When a Si substitutional on Ga (Si_{Ga}) in Sn3GaLa4 (Pmm2, no. 25) (site fraction 1/4) is calculated with DFT-r2SCAN, the a is 4.389 Å, the lattice constant b is 4.800 Å, the cell parameter along the c axis is 11.87 Å, the average nearest-neighbor distance at the 2-coordinate dopant site is 2.883 Å and the lattice volume change on a per-atom basis is -0.517 %.
We ran DFT-r2SCAN on V substituting for Ti (13-fold site) in Ti4Rh3Co (P4/mmm) (1 in 16) and found that its a is 2.965 Å, its cell parameter along the c axis is 13.03 Å, its average nearest-neighbor distance at the 13-coordinate dopant site is 2.751 Å and its lattice volume change on a per-atom basis is -0.417 %.